Calculated properties

Rb2ZrBr5Cl (I4mm) / B3PW91 (remark: doubtful: it includes the strain energy of another functional's geometry) / enthalpy of mixing ΔH_mix from the Fm-3m end members Rb2ZrBr6 and Rb2ZrCl6: 0.756 meV/atom
Rb2ZrBrCl5 (I4mm) / MS1 / enthalpy of mixing ΔH_mix from the Fm-3m end members Rb2ZrBr6 and Rb2ZrCl6: 1.867 meV/atom